Compound & Space group & Case & Theory & Remark & Result \\
\hline
La$_2$Pt$_3$NiIn$_2$ intermetallic & P3m1, trigonal & neutral antisite nickel on the platinum sublattice (Ni$_{Pt}$) (next to 3 In, 4 La, 1 Ni and 3 Pt), 32-atom cell, from the pure elements & PET-OMat-S (machine-learned potential) & - & formation energy 1.18 eV \\
YZrGe & I4/mmm & - & AM05 & - & density of states within about 0.4 eV of the Fermi level 1.035 states/eV per atom \\
antifluorite Rb$_2$O & Fm$\bar{3}$m, cubic & neutral interstitial hydrogen (H$_{i}$), 24-atom cell & MS1 & - & largest spin moment on one atom 0.041 μB \\
FeVO$_4$ (iron vanadium oxide) & I$\bar{4}$m2, tetragonal & neutral antisite vanadium on the iron sublattice, 24-atom cell & PBEsol & - & mean outward shift of the defect site's first shell of neighbours -0.108 Å; largest shift of a host atom 0.108 Å \\
Ni$_5$CuGe$_2$ (nickel copper germanide) & Pbam, orthorhombic & neutral antisite nickel on the copper sublattice (Ni$_{Cu}$), 32-atom cell & r2SCAN & - & mean outward shift of the defect site's first shell of neighbours -0.014 Å; largest shift of a host atom 0.065 Å \\
BaMnS$_2$O$_8$ & P321, trigonal & neutral vacancy on the oxygen sublattice (V$_{O}$) (4-fold site), 36-atom cell & r2SCAN & - & net spin moment of the cell 15 μB; largest spin moment on one atom 4.411 μB \\
NbRh & P4/mmm & Sc substituting for Nb, 1 in 16 & HSE06 & doubtful: it includes the strain energy of another functional's geometry & substitution energy -0.65 eV \\
δ′-NbN & P6$_3$/mmc, hexagonal & aluminum at the niobium position (Al$_{Nb}$), 1 in 18 & r²SCAN+SOC & - & density of states within about 0.4 eV of the Fermi level 0.240 states/eV per atom \\